[BEEF-vdW] Bi4Zr4ZnMg3 [I4mm]: D(E) averaged from about 0.4 eV below to about 0.4 eV above EF = 0.482 states/eV per atom
[DFT-PBEsol] TaKN2 [I-42d]: static relative permittivity = 12.0
[HSE12] ZnAuPt2 [Pmm2]: calculated E_gap = 0.00 eV
[DFT-r2SCAN] VScBa2O6 [Fm-3m] (remark: doubtful: two programs disagree under PBEsol): mh* (harmonic average over directions) = 1.434 m₀